KBr3 (001) surface (No. 2), 21.0 Å film | WC | calculated min. direct gap: 1.594 eV
Pd3AsSe (001) surface (No. 12), 19.2 Å film | PBEsol | near-Fermi-level density of states (DOS, window half-width ≈ 0.2 eV): 0.654 states/eV per atom
PtTa2Se6, tungsten-for-tantalum substitution in a sheet, 1 in 6 | HSE06 | substitutional energy: 2.01 eV
Ga2SnI6 (R3) | rVV10 | calculated energy band gap: 1.61 eV
TaRhP (001) surface (No. 62), 14.3 Å film | PBEsol | near-Fermi-level density of states (DOS, window half-width ≈ 0.2 eV): 0.715 states/eV per atom
W2Mo3S9Se (No. 8), 2D form, 1 layer | PET-OMat-S+D3(BJ) (machine-learned potential) | formation energy from the elements: -0.86 eV/atom
YAu4 (No. 12) | PBEsol | near-Fermi-level density of states (DOS, window half-width ≈ 0.4 eV): 0.272 states/eV per atom
CrS2 (R3m), neutral O interstitial, 48-atom cell, S-rich | HSE06+D3(BJ) (remark: doubtful: it includes the strain energy of another functional's geometry) | defect formation enthalpy ΔH_f: -0.62 eV
K2Na3AuO4 (No. 12), neutral potassium vacancy defect, 30-atom cell, from the pure elements | SevenNet-0 (machine-learned potential) | defect formation enthalpy ΔH_f: 1.50 eV
full-Heusler MnCo2Si, rhodium-for-manganese substitution, 1 in 8 | HSE06 (remark: doubtful: it includes the strain energy of another functional's geometry) | substitutional energy: 0.13 eV
Ni4AuAl3 (No. 123), indium-for-aluminum substitution (site 1 of 3), 1 in 12 | PBEsol | substitutional energy: 1.69 eV
Ta2VMo3 (110) surface (No. 123), 8.9 Å film | r2SCAN+SOC | calculated energy band gap: 0.00 eV
Y4Ga3Au (Cm) | PBEsol | ρ: 6.822 g cm⁻³ | mean nearest-neighbour distance: 2.822 Å | a-axis lattice constant: 8.083 Å | unit cell dimension b: 8.428 Å | unit-cell edge length c: 5.801 Å | lattice angle β of the conventional cell: 110.2 degrees
Hf4GaGeC2 (No. 187), silicon-for-carbon substitution, 1 in 8 | PBEsol | substitutional energy: 3.11 eV
cassiterite (SnO2), tellurium-for-tin substitution, 1 in 8 | HSE06 | substitutional energy: 3.50 eV
InGa3AsBi3 (No. 25) | PBEsol | near-Fermi-level density of states (DOS, window half-width ≈ 0.4 eV): 0.137 states/eV per atom